Within r2SCAN, tungsten at a Σ13 (431)[-111] symmetrical tilt grain boundary in body-centered cubic molybdenum (solute in place of Mo, solute density per area 0.99 nm⁻²) (remark: the solute's site lies off the boundary plane) is found to have a shortest W-Mo distance of 2.66 Å, a Bader charge of the W solute of -0.17 e and an expansion normal to the boundary, relative to the clean one of 0.00 Å.